Within DD-PBE0 on HSE06 geometries, the H-vacancy pair (Hᵢ–V_Al) in theta-aluminium oxide (charge 0, spin 1, on the Al site with 4 O at a mean 1.77 Å, about C1 symmetry) is found to have a total net spin on aluminum atoms of -0.04 electrons, a total net spin on hydrogen atoms of 0.00 electrons and a total net spin on oxygen atoms of 2.04 electrons.
aqueous [HfF4(H2O)4] (dodecahedral, singlet) was studied in ωB97M-V/SMD//B3LYP-D4 with no outer waters, where its Wiberg bond order of the Hf–F bond equals 0.61, its WBI_min(Hf–OH2) equals 0.27 and its max. WBI(Hf–OH2) equals 0.28.
AlH(hfac)* → AlH* + hfac* on the Cu(111) surface (hfac: hexafluoroacetylacetonate) was studied in r2SCAN+rVV10//rev-vdW-DF2 (remark: this method puts whole depositions too far uphill), where its energy change of the surface reaction, each species adsorbed on its own equals 1.71 eV.
Within HSE06-D3(BJ)//r2SCAN+rVV10, the reaction Ga* + 3 HCl(g) + DME(g) → Ga vacancy holding 3 H + GaCl3(DME)(g) (DME = 1,2-dimethoxyethane) at a top Ga atom (originally bonded to 3 O) on clean β-Ga₂O₃(010) surface (1.37 nm² cell) (remark: not checked against measurements; the surface is metastable, as it has a lower form) is found to have an overall reaction energy per atom removed of -5.00 eV.
An O atom (bonded to 2 Ga and 1 Zn; 2.85 Å from the defect) at an O vacancy with one H 4.0 Å away (charge -1; as H on metal; the missing O was bonded to 1 Ga and 2 Zn; the metals nearest to the vacant site are Zn at 1.4 Å, Zn at 1.7 Å, Ga at 2.1 Å, Ga at 3.1 Å and Zn at 3.2 Å) in amorphous gallium zinc oxide with an atomic Ga:Zn ratio of 1:2 was studied in r2SCAN meta-GGA (remark: such values missed their lab check; a learned potential made the glass; metals trap two of the electrons, and in HSE06 such forms are almost never as stable as charge +1), where its C_Q(¹⁷O) equals 4.40 MHz and its ηQ equals 0.16.
Within BEEF-vdW on rescaled rev-vdW-DF2 geometries, B occupying an interstitial site under the Ni-terminated (100) surface of delta-Ni₂Si (axes b < a < c, 1.9 B atoms/nm², most stable site 2.15 to 4.3 Å deep) (remark: the same calculation in rev-vdW-DF2 missed its lab check on pure metals; the clean slab may be magnetic; a host atom moved far off its site; metastable, as a structure with a displaced host atom lies lower) is found to have a boron absorption energy (gas reference: BH₃ minus 3/2 H₂, negative for exothermic uptake) of 0.83 eV.
Within r2SCAN meta-GGA, Sr replacing Hf (Sr_Hf) in HfZrO₄ (HZO) [Pc, monoclinic] (net spin 1 μB at charge +1 and 0 μB at charge 0) (remark: the same atoms are lower as another defect; such energies were too low in their lab check) is found to have a vertical emission energy for radiative electron capture at charge state +1 of 3.18 eV.
MgZnO₂(Pmc21):Sb_Zn 12.5%, 2.6×10²¹ cm⁻³ (ordered alloy, periodic array of neutral dopants, at the undoped r2SCAN lattice, site symmetry m, no spin-orbit coupling) was studied in TASK on r2SCAN geometries (remark: not checked against measurements; the host is distorted throughout the cell; another form is close in energy, and other methods may prefer it), where its calculated mean energy of the minority-spin in-gap impurity band above the valence band maximum equals 1.37 eV, its calculated onset of the impurity band in the gap (minority spin, VBM set to zero) equals 1.10 eV, its calculated in-gap IB maximum, E_max − Ev (minority spin) equals 1.47 eV, its percentage occupancy of the spin-down (minority) impurity band in the gap equals 100 %, its Sb site-projected character of the minority-spin impurity band (IB) within the bandgap equals 27 % and its in-gap IB weight on the NN atoms of Sb (minority spin, ↓) equals 60 %.
the transition state of the gas-phase ligand exchange RuCl4 + Si2H6 → RuHCl3 + SiH3SiH2Cl (singlet path) was studied in ωB97X-V, where its imaginary frequency ν‡ (absolute value) equals 237 cm^-1, its Ru···Si separation in the additional bonding contact between the reactants equals 3.03 Å, its Ru-Si Mayer bond order (extra bond between the reactants) equals 0.17 and its Hirshfeld charge of the first reactant fragment equals -0.08 e.
Within GGA-PBEsol, the band of the antisymmetric C-H stretch of CH3 bonded to N (the lower in wavenumber of 2 such; 6 modes per cell) at the reacting site after the step C-H* + Hf(NMe2)4 → C-Hf(NMe2)3* + HNMe2 on diamond(111) with one C–H bond at each surface C atom (0.9 nm² cell) (remark: not checked against measurements; the product may have lower forms) is found to have a per-cell infrared absorption intensity for light polarized normal to the surface of 100 km/mol.
The O vacancy in rutile germanium oxide [P4₂/mnm, tetragonal] (neutral, averaged over directions) was studied in r2SCAN + T-matrix and Boltzmann transport (remark: this method missed its lab check; a lower structure may have been missed; this charge state may not be the stable one), where its defect density threshold for 10% suppression of κph at room temperature equals 1.9e+19 cm⁻³ and its defect density threshold for 50% suppression of κph at room temperature equals 3e+20 cm⁻³.
Within HSE06 hybrid DFT, the C-Mg pair (Cᵢ–Mg_Si) in 4H-silicon carbide [P6₃mc, hexagonal] (in its lowest form at each charge) (remark: not checked against measurements) is found to have a V_rel (q = 0) of 17.3 Å³, a slope of the defect formation energy versus biaxial strain in the (001) plane (tensile positive) for charge state 0 of -451 meV/%, a strain derivative of the defect formation energy for uniaxial stress along [100] (tensile strain positive), charge state 0, minimum over defect orientations of -279 meV/% and a rate of change of the formation energy with uniaxial-stress tensile strain along [100], q = 0, highest value over orientations of -117 meV/%.
Within LC-ωPBE-D3(BJ)/SMD//B3LYP-D4, the aqueous cleavage of the Si-O bond of Si(OH)2-O in the ring Si(OH)2O(SiH2O)4 (a cluster model of SiO2) by two HF (3 further explicit waters, etchant at 1 mol/L, its parts already together, associative path) (remark: this method missed its lab check; the change with temperature is unreliable) is found to have a lg(k/s⁻¹) per bond from Eyring theory at 80 °C and c(preassociated etchant) = 1 mol/L of 3.3.
the gas-phase dissociative electron attachment e⁻ + Hf(NMe2)3(OAc) → Hf(NMe2)2(OAc) + NMe2⁻ was studied in B2GP-PLYP-D3(BJ)//ωB97X-D3(BJ) (remark: not checked against measurements), where its thermochemical reaction threshold ΔE(0 K) equals 3.81 eV.
Pt/Ta(110) (single adatom, 3% biaxial tensile strain) was studied in transition-state theory on r2SCAN+rVV10 (remark: not checked against measurements; the program warned about an electronic state), where its site-to-site jump frequency per path along the easiest direction at 25 °C equals 1.4 s⁻¹, its site-to-site jump frequency per path along the easiest direction at 100 °C equals 340 s⁻¹, its site-to-site jump frequency per path along the easiest direction at 250 °C equals 180000 s⁻¹ and its site-to-site jump frequency per path along the easiest direction at 400 °C equals 5.6e+06 s⁻¹.
substitutional Cl_Si at the coincidence boundary between B20 CoSi (001) and Ru (0001) (one solute atom per 0.96 nm², matched at 5:15 surface cells, rotated by 11.6°, Ru strained by 2.5% and -1.4%) was studied in r2SCAN meta-GGA (remark: this method missed its lab check; an idealized interface, with no sites tried inside the Ru; r2SCAN probably overstates its magnetism; may not be fully relaxed; the host has moments that may be an artifact; the interface was relaxed in a higher electronic state; the conductor would break within itself first), where its Rice-Wang change in work of separation per solute atom, solute on the Ru fracture surface (negative if embrittling) equals -3.63 eV and its change in the Griffith work of interfacial separation due to the solute (solute on the Ru fracture surface) equals -0.61 J m⁻².
the reaction CH2CHCH2* → CH2CHCH* + H* on Co/Si-terminated CoSi2(110) was studied in RPBE//rev-vdW-DF2 (remark: not checked against measurements), where its energy change of the surface reaction, each species adsorbed on its own equals -0.08 eV.
the decomposition of WOF₄* to WOF₃* + F* over silicon-terminated tetragonal WSi₂(112) with preadsorbed chlorine (6.4 atoms/nm²) (1.24 nm² cell) was studied in rev-vdW-DF2 (remark: this method missed its lab check on clean surfaces' barriers; the layer has a lower arrangement that the search missed; the surface itself rearranges; may include a further rebuilding of the surface; it binds differently on the clean surface; the clean surface's value is doubtful), where its ΔETS relative to the clean surface (gas-phase reference for both) equals 0.78 eV.
Within optB88-vdW//rev-vdW-DF2, N(CH₃)₂ on Al-terminated ZrAl₃(110) with the ZrAl₃-type (D0₂₃) structure (remark: the same calculation in rev-vdW-DF2 missed its lab check) is found to have a formation energy referenced to gas-phase CH₄, NH₃ and H₂ of 0.18 eV.
An In atom (bonded to 4 O; to 6 O without the defect; 2.72 Å from the defect) at an O vacancy (charge +2; the missing O was bonded to 4 In; nearest metals In at 2.3 Å, In at 2.5 Å, In at 2.7 Å, In at 2.8 Å and Zn at 3.1 Å) in amorphous indium zinc oxide with an atomic In:Zn ratio of 1:1 was studied in r2SCAN meta-GGA (remark: such values missed their lab check, which had only other elements; a learned potential made the glass; includes a lasting rearrangement of the glass), where its quadrupole coupling constant C_Q of ¹¹⁵In equals 286 MHz and its ηQ equals 0.42.
Within PBE0-D3(BJ)/SMD//B3LYP-D4, Si–Ge bond cleavage in Si(OH)₃-Ge(SiH₃)₃ (a cluster model of SiGe) by HF₂⁻ in aqueous solution (3 further explicit waters, etchant at 1 mol/L, associative path) (remark: this method missed its lab check; ωB97M-V's barriers for Ge and SiGe are far above those from measured etch rates) is found to have an activation free energy at 25 °C (largest rise from the reactants or any earlier minimum) of 51.7 kJ mol⁻¹ and a log10 of the Eyring rate constant per bond (s⁻¹) at 25 °C and 1 M etchant of 3.7.
Within PBEsol ΔSCF on r2SCAN+rVV10 geometries, an O atom (bonded to H and C, and to Ti of the surface) of intact adsorbed EtOH on hydroxylated anatase TiO₂(001) surface (4.7 terminal OH/nm²) (coverage 0.78 per nm²) (remark: the real surface's full reconstruction is left out) is found to have a BE(O 1s) relative to E_vac of the surface prior to adsorption (single-line experimental calibration) of 539.17 eV and a ΔEB(O 1s) relative to the substrate line of 3.49 eV.
The reaction Si-H* + Zr(NMe2)4 → Si-Zr(NMe2)3* + HNMe2 (ligand exchange on a hydrogen-ended surface) on Si(111):H (one H per top-layer Si) (1.15 nm² cell) was studied in r2SCAN+rVV10, where its zero-point vibrational energy (ZPVE) correction to the barrier from the adsorbed state equals -0.04 eV, its ZPE(TS) − ZPE(separated reactants) equals -0.04 eV, its ZPE correction to the pre-reaction adsorption energy equals 0.00 eV and its zero-point contribution to the reaction energy, with reactants and products each at infinite separation equals 0.10 eV.
Within G0W0@ωB97X-D3(BJ)//ωB97X-D3(BJ), gaseous SnCp (name: (cyclopentadienyl)tin) (remark: not checked against measurements) is found to have an electron binding energy of occupied level 13, numbered downward from the highest with degenerate levels taken together of 26.7 eV.